Computed values

Mg$_{6}$Ni$_{3}$CdZn$_{2}$Sb$_{3}$Te$_{6}$ (P3m1, No. 156); r²SCAN+rVV10; magnetic moment per atom 0.00 μB per atom
Na$_{2}$AlThHO$_{4}$ (I4/mcm, No. 140); DFT-PBEsol; magnetic moment per atom 0.00 μB per atom
CdMnTeO6 (P312); r²SCAN+U (remark: the magnetic order is undecided); magnetic moment per atom 0.33 μB per atom
PdAl$_{2}$Br$_{8}$ (C2/m, No. 12); r²SCAN+rVV10; magnetic moment per atom 0.00 μB per atom
Ir$_{3}$Pd$_{9}$Al$_{8}$Bi$_{4}$ (P$\bar{4}$2m, No. 111); DFT (r2SCAN); magnetic moment per atom 0.00 μB per atom
W$_{2}$AlSi$_{3}$ (P4mm, No. 99); DFT (r2SCAN); magnetic moment per atom 0.00 μB per atom
La$_{2}$CdAs$_{4}$ (Cm, No. 8); DFT (r2SCAN); magnetic moment per atom 0.00 μB per atom
HfNb9C2P7SBr (R3m); r²SCAN+D4; magnetic moment per atom 0.00 μB per atom
LiSr3AlSb2Se2 (R3m); r²SCAN+rVV10; magnetic moment per atom 0.00 μB per atom
Ag6Mo2O9 (R-3m); DFT (r2SCAN); magnetic moment per atom 0.00 μB per atom
ZnSnN2 (Pmc21); DFT (r2SCAN); magnetic moment per atom 0.00 μB per atom
Al$_{2}$TeO$_{6}$ (P321, No. 150); DFT (r2SCAN); magnetic moment per atom 0.00 μB per atom
ZrNb$_{2}$C$_{3}$ (Immm, No. 71); DFT (r2SCAN); magnetic moment per atom 0.00 μB per atom
NiAlCrGeO$_{6}$ (R3, No. 146); r²SCAN+U; magnetic moment per atom 0.10 μB per atom
AgCuCdGeSe4 (I-4); r²SCAN+rVV10; magnetic moment per atom 0.00 μB per atom
Nd$_{2}$W$_{3}$O$_{12}$ (neodymium tungstate) (C2/c, No. 15); hybrid DFT (HSE06) (remark: 4f moments left out); magnetic moment per atom 0.00 μB per atom
SrY$_{9}$Ga$_{2}$S$_{8}$ (P2/m, No. 10); DFT-PBEsol; magnetic moment per atom 0.00 μB per atom
CaPtCu$_{4}$ (P$\bar{6}$m2, No. 187); DFT (r2SCAN); magnetic moment per atom 0.00 μB per atom
ordered ZnTe$_{0.25}$S$_{0.75}$ (R3m, No. 160); DFT (r2SCAN); magnetic moment per atom 0.00 μB per atom
Ti$_{8}$IrTaO$_{20}$ (I$\bar{4}$, No. 82); DFT (r2SCAN); magnetic moment per atom 0.00 μB per atom
BiFe(BO$_{3}$)$_{2}$ (R$\bar{3}$, No. 148); hybrid DFT (HSE06); magnetic moment per atom 0.00 μB per atom
YNiPb$_{3}$ (I4/mmm, No. 139); DFT (r2SCAN); magnetic moment per atom 0.00 μB per atom
Hf$_{2}$ZrN$_{2}$ (R$\bar{3}$m, No. 166); DFT (r2SCAN); magnetic moment per atom 0.00 μB per atom
AgSCN (C2/c); DFT (r2SCAN); magnetic moment per atom 0.00 μB per atom